Simulation summary

Calculations on the reaction O-H* + SiHMe(OEt)2 → O-SiHMe(OEt)* + EtOH (first ligand exchange) on a-SiO₂ surface, OH coverage 4.1 nm⁻² (1.45 nm² cell) with r²SCAN+rVV10 (remark: one patch of a glass that a learned potential made) yield a TS distance between the H and O atoms that become bonded of 1.12 angstrom, a TS distance between the Si and O atoms that become bonded of 2.07 angstrom, a transition-state interatomic distance of the O–H bond broken in the reaction of 1.31 angstrom, a transition-state interatomic distance of the Si–O bond broken in the reaction of 1.79 angstrom and a lower bound on the TS imaginary frequency of 617 cm^-1.